Simulation summary

With PET-OMat-S (machine-learned potential), we obtain for K2TaNbO6 (space group R3m) (-1.5% biaxial strain in the (0001) plane) a mean atomic volume of 13.1 Å³ per atom.
With PBE, we obtain for K2VSbO6 (space group Fm-3m) (at 9 GPa) a mean atomic volume of 11.5 Å³ per atom.